r2SCAN+rVV10 gives yttrium on the barium site (site 2 of 2) in 6H-FeBaO3 in No. 194 (site fraction 1/6) (remark: doubtful: it includes the strain energy of another functional's geometry) a substitution energy of -1.5 eV.